Simulation summary

Task: estimate the r²SCAN result for Bi substituting for In in rock-salt InAs [Fm-3m] (1 in 16).
Answer: density of states within about 0.4 eV of the Fermi energy 0.502 states/eV per atom

Q: What does PET-MAD-S 1.6 (machine-learned potential) give for Hf3TiP5 [Cm]?
A: The polycrystalline shear modulus in the Voigt-Reuss-Hill approximation is 80.97 GPa, the Young's modulus (Voigt–Reuss–Hill average) is 194.3 GPa, the frequency of the highest optical mode at Γ in the computed cell is 387.9 cm-1, the mixing enthalpy with respect to I4/m Ti$_4$P$_5$ and I4/m Hf$_4$P$_5$ is 4.129 meV per atom, the Hill-averaged Poisson ratio is 0.200 and the v$_L$ (polycrystal) is 5.425 km/s.

Task: estimate the GGA-PBEsol result for MnCo$_2$Ga$_3$ [P4/mmm].
Answer: density of states within about 0.4 eV of the Fermi energy 0.526 states/eV per atom, degree of spin polarisation around E$_F$ -9.40 % and largest single-site spin moment (m$_{max}$) 2.372 μB

Q: What does r2SCAN+SOC give for titanium at the indium position in CsCl-type PdIn (dopant: Ti, 25%)?
A: The density of states within about 0.4 eV of the Fermi energy is 0.786 states/eV per atom, the net spin magnetization integrated over the cell is 0.056 μB and the largest single-site spin moment (m$_{max}$) is 0.038 μB.

Q: What does optB88-vdW give for the neutral tungsten vacancy (site 2 of 3) in Ta$_2$W$_5$Mo [Pbam] (supercell size: 32 atoms)?
A: The density of states within about 0.4 eV of the Fermi energy is 0.575 states/eV per atom.

Task: estimate the PET-OMat-S (machine-learned potential) result for Au6ZnCu [P4/mmm].
Answer: mixing enthalpy with respect to Pm$\bar{3}$m Au$_3$Cu and Pm$\bar{3}$m Au$_3$Zn -2.652 meV per atom

Task: estimate the LDA result for InCrO$_2$(11$\bar{2}$0) surface [R$\bar{3}$m] (9.0 Å thin film).
Answer: degree of spin polarisation around E$_F$ 58.50 % and largest single-site spin moment (m$_{max}$) 2.973 μB

Task: estimate the r2SCAN+rVV10 result for neutral yttrium on the calcium site (next to 3 Ca, 12 Ni and 1 Y) in Ca$_3$YNi$_8$ [Cm] (36-atom simulation cell, with respect to the elemental phases).
Answer: formation energy E$_f$ -0.82 eV

Q: What does r²SCAN give for Ni$_5$Pt$_4$ [I4/mmm]?
A: The density of states within about 0.4 eV of the Fermi energy is 1.103 states/eV per atom, the degree of spin polarisation around E$_F$ is -61.15 % and the largest single-site spin moment (m$_{max}$) is 0.920 μB.

Q: What does HSE12 give for BaB$_6$ [Pm$\bar{3}$m]?
A: The calculated max. energy gap near E$_F$ is 0.759 eV and the calculated energy of the lowest unoccupied state relative to the highest occupied state is 0.759 eV.

Q: What does HSE06+D3(BJ) give for Y$_2$H$_2$ClI$_3$ [P3m1]?
A: The calculated max. energy gap near E$_F$ is 3.927 eV and the calculated energy of the lowest unoccupied state relative to the highest occupied state is 3.927 eV.

Task: estimate the r²SCAN result for Ta$_5$W$_4$(110) surface [I4/mmm] (13.7 Å thin film).
Answer: surface energy per unit area 2.92 J m-2

Task: estimate the EV93 result for tungsten at the vanadium position in MnBiVO$_5$ [P$\bar{1}$] (1 out of 4).
Answer: net spin magnetization integrated over the cell 1.005 μB and largest single-site spin moment (m$_{max}$) 4.461 μB

Q: What does r²SCAN give for Rh$_3$Cu(11$\bar{2}$0) surface [R$\bar{3}$m] (5.3 Å thin film)?
A: The avg. NN distance r$_{NN}$ is 2.531 Å, the z$_{max}$ − z$_{min}$ of the slab's atomic positions is 3.804 Å and the separation of the closest pair of atoms is 2.505 Å.

Q: What does r²SCAN give for the neutral nitrogen vacancy (next to 4 Ga) in Ga$_3$BN$_2$P$_2$ [P3m1] (supercell size: 32 atoms)?
A: The average outward displacement of the defect's nearest neighbors is -0.148 Å and the maximum atomic displacement in the host lattice is 0.676 Å.

Q: What does HSE12+SOC give for TaVW$_4$(110) surface [P4/mmm] (6.7 Å thin film) (remark: doubtful: it includes the strain energy of another functional's geometry)?
A: The surface energy per unit area is 3.70 J m-2.

Q: What does HSE12 give for the neutral vanadium vacancy (site 2 of 3) in V$_3$W$_3$N$_4$ [P4mm] (supercell size: 40 atoms)?
A: The density of states within about 0.4 eV of the Fermi energy is 0.285 states/eV per atom.

Task: estimate the HSE result for iodine at the selenium position (next to 4 Cu) in Cu$_4$TeSe$_5$ [Pmmn] (1 out of 20).
Answer: density of states within about 0.4 eV of the Fermi energy 0.463 states/eV per atom

Q: What does r2SCAN+SOC give for a neutral N vacancy (next to 3 Nb and 3 Zr) in HfZrNbN3 [P-6m2] (48-atom cell, from the pure elements) (remark: doubtful: it includes the strain energy of another functional's geometry)?
A: The formation energy E$_f$ is 3.45 eV.

Task: estimate the MGGAC result for Ti$_2$AlN MAX phase.
Answer: density of states within about 0.4 eV of the Fermi energy 0.406 states/eV per atom

Q: What does LDA give for Se substituting for S (next to 2 Nb and 1 W) in a sheet of NbWSnS6 (1 in 30)?
A: The work function is 5.99 eV.

Task: estimate the SG4 result for Y$_8$InSn$_5$ [I$\bar{4}$].
Answer: density of states within about 0.4 eV of the Fermi energy 0.610 states/eV per atom

Task: estimate the GGA-PBEsol result for nickel at the iron position in FeAlGe [P4$_2$/mmc] (1 out of 8).
Answer: substitution energy -0.20 eV

Q: What does HSEsol give for Na$_2$InGaSe$_4$(100) surface [I$\bar{4}$] (10.1 Å thin film)?
A: The ionisation energy is 5.95 eV.